When yttrium indium sulfide (YIn$_3$S$_6$) (space group P2$_1$/m, monoclinic) is calculated with r²SCAN, the r2SCAN high-frequency relative permittivity is 7.60.

We ran r²SCAN on a (001)-oriented surface of scandium nickel silicide (ScNi$_4$Si) (space group Cccm, orthorhombic) (treated as non-magnetic) and found that its surface energy γ is 2.1 J/m2.

We ran r2SCAN+rVV10 on K$_2$TiSb$_2$S$_6$ (space group P$\bar{3}$, trigonal) and found that its net spin moment is 0.0 μ_B/atom.

We ran r²SCAN on Th$_5$Be$_4$Ga$_2$Ge$_2$Si$_3$ (space group P3m1, trigonal) and found that its ΔH$_f$ is -0.6 eV/atom.